Calculated properties

When a neutral As vacancy (site 4 of 5) in Al2B4PAs5 in Cm (36-atom cell, from the pure elements) is calculated with PET-OMat-S (machine-learned potential), the formation energy is 2.19 eV.
We ran MACE-MPA-0 (machine-learned potential) on Ir_Ni in β1-Ni₃Si (1 of 24 replaced) and found that its substitution energy is 0.44 eV.
When a (112̄0) slab of WMoAl₂N₄ in #156 (t_film = 4.5 Å) is calculated with TASK, the ionisation energy is 2.91 eV.
When Co₃IrGa₄ in #47 is calculated with DFT (r2SCAN), the bulk modulus B0 is 193 GPa.
We ran mBEEF on neutral V_C (next to 4 Al) in Al₄Ta₂C₅ in #12 (33-atom host supercell) and found that its density of electronic states g(E) within roughly 0.4 eV on either side of the Fermi level is 0.124 states/eV per atom.
We ran DFT (r2SCAN) on Mo₃Ir₂Ni in #38 and found that its cell volume per atom is 14.3 Å3/atom.
When Zr6MnZn5 in Immm is calculated with optPBE-vdW, the density of electronic states g(E) within roughly 0.4 eV on either side of the Fermi level is 0.586 states/eV per atom.
We ran MS-B86bl on Zr₈Si in #139 and found that its density of electronic states g(E) within roughly 0.4 eV on either side of the Fermi level is 1.127 states/eV per atom.
When Co_Cu in Sr₂Cu₂HfSe₅ in #12 (with 16.7% cobalt) is calculated with hybrid DFT (HSE06), the calculated max. energy gap near EF is 0.756 eV, the calculated gap between the highest occupied and lowest unoccupied levels is 0.756 eV, the M_tot per cell is 2 μ_B and the maximum local spin moment is 1.974 μ_B.
When Na₃LiCu₂As₂ in #6 is calculated with hybrid DFT (HSE06) (remark: doubtful: it includes the strain energy of another functional's geometry), the mixing energy relative to Na₂CuAs and Li₂CuAs in the Cmcm structure is 22.41 meV per atom.
We ran DFT (PBEsol) on a (1 0 0) slab of In₄GaP₄As in #44 (t_film = 6.2 Å) and found that its E_vac − E_CBM is 4.76 eV.
When RuIrCu in #129 is calculated with DFT (PBEsol), the lowest ω_opt(Γ) (< 0 if imaginary) is 81.75 1/cm.
When a (1 0 0) slab of SrGaAlSe₄ in #125 (t_film = 7.7 Å) is calculated with DFT (PBEsol), the ionisation energy is 6.11 eV.
We ran PBEsol+D3 on Ge_Ga (site 1 of 8) in Ga₈TeSe₅S₂ in #6 (1 of 32 replaced) (remark: doubtful: it includes the strain energy of another functional's geometry) and found that its substitution energy is 1.56 eV.
We ran TASK on a (1 0 0) slab of Fr₂AsOF₅ in #107 (t_film = 12.7 Å) and found that its E_vac − E_CBM is 0.67 eV.
When Mo_Ti (site 1 of 2) in BaTiO₃ in #20 (1 of 6 replaced) is calculated with LDA+U (remark: doubtful), the M_tot per cell is 0.500 μ_B and the maximum local spin moment is 0.298 μ_B.